First-principles data

SevenNet-0 (machine-learned potential) run on CdTh₂ (I4/mcm) finished: volume = 30.2 Å³ per atom
DFT (PBE) run on Mg4TeSe3 (R3m) finished: volume = 28.7 Å³ per atom